compound; symmetry; case; observed; functional; formation energy [eV atom⁻¹]
AgZnF3; Pm-3m; -; -; r2SCAN+rVV10; -2.01
ThC₂; I4/mmm; -; ThC2 (monoclinic, C2/c): formation enthalpy -117.2 kJ/mol (298 K); r2SCAN+rVV10; -0.37
Pb₃TiO₆; C2/m; -; -; r2SCAN+rVV10; -1.82
CaSnO3; Cmcm; -; -; DFT (r2SCAN); -2.47
Bi₅Ga₂O₁₂; C2/m; -; -; DFT (r2SCAN); -1.35
Ta₂WTe₆; C2/m; -; -; r2SCAN+rVV10; -0.28
Mg₂Rh; I4/mmm; -; -; OFR2; -0.37
DyBiTe3; R3m; -; -; HSE06+D3; -0.93
KAg₂SbS₄; I4̄2m; -; -; HSEsol; -0.46
Mg2GaPN4; Pc; -; -; r2SCAN+rVV10; -1.06
B20 PtAl; P2₁3; -; formation enthalpy -47.95 kcal/mol (298 K); DFT (r2SCAN); -1.11
Gd₃MoO₇; P2₁2₁2₁; -; -; r2SCAN+U; -3.31
Pb₅TeO₈; P2₁/c; -; -; hybrid DFT (HSE06); -1.08
CoTi7(CO3)16; P-1; -; -; DFT (r2SCAN); -1.86
Nb5Se2S2; C2/m; -; -; DFT (r2SCAN); -0.92
Mg₂CdZn₂S₅; Cm; -; -; r2SCAN+rVV10; -1.20
Fe₅Al₆; Immm; -; -; DFT (r2SCAN); -0.20
Pb8Ge7WF48; P-1; -; -; PBE0; -2.57
Ga₂Si₂O₇; C2/c; -; -; DFT (r2SCAN); -2.57
Co₃Os; Fm3̄m; -; -; DFT (r2SCAN); 0.22
Mg2ZnO3; P-3m1; -; -; r2SCANh; -2.52
BaCa2Pd; Cmcm; -; -; r2SCAN+rVV10; -0.35
Sr₆Ga₅N; R3̄c; -; -; DFT (r2SCAN); -0.59
ErPdAl; Pnma; -; -; DFT (r2SCAN); -0.95
beta-USi₂; -; without spin polarization; USi2 (phase not stated): formation enthalpy -31 kcal/mol (298 K); DFT (r2SCAN); -0.26
full-Heusler Na₂TlSb; -; -; -; r2SCAN+rVV10; -0.41
BaPb₂(SO₄)₃; P1; -; -; DFT (r2SCAN); -1.87
MgPdIn4; I4/mcm; -; -; DFT (r2SCAN); -0.31
KLaS₄; P4/nbm; -; -; r2SCAN+rVV10; -1.49
Nb₂Ru₃Sn₂; R3m; -; -; DFT (r2SCAN); -0.38
PbPd8O2(Se2O5)7(SeO3); P1; -; -; HSE06+D3; -0.62
Ti2FeIrSb2; R3m; -; -; DFT (r2SCAN); -0.62